DFT results

the YGa4 (100) surface [Imma, #74] (t_film = 6.6 Å) was studied in HSE, where its calculated band gap E_g equals 0.0 eV. Within DFT-LDA, Ir2Si [Pnma, #62] is found to have a DOS near E_F (about ±0.4 eV) of 0.500 states/eV per atom. the VCoAs (001) surface [Pnma, #62] (t_film = 10.3 Å) was studied in GGA-PBEsol, where its magnetization M equals 0.1 μB/atom. Bi-site Sb in Sr3BiO6 [R-3, #148] (on 1 of 4 sublattice sites) was studied in r²SCAN (remark: doubtful), where its ΔE_sub equals -2.8 eV. Within r²SCAN, chalcopyrite cadmium tin arsenide is found to have a cell length a of 6.154 angstrom and a c of 12.01 angstrom. As measured, it has a = 6.089, c = 11.925 Å (chalcopyrite, 298 K). Within HSE12, the Cs5AuBr4 (001) surface [I4/mmm, #139] (t_film = 18.0 Å) is found to have a calculated smallest valence-to-conduction band gap at the same k-point of 3.464 eV. YMnSiN [P4/nmm, #129] was studied in GGA-PBEsol, where its elastic modulus C13 equals 114.0 GPa, its elastic modulus C33 equals 342.6 GPa, its elastic modulus C44 equals 86.70 GPa, its maximum atom-resolved spin moment equals 1.363 μB, its Poisson's ratio ν_H in the Hill approximation equals 0.311 and its aggregate compressional wave velocity V_P equals 6.735 km/s. Within r²SCAN+rVV10, MnPd [P4/mmm] (remark: not the ground state) is found to have a calculated band gap E_g of 0.0 eV.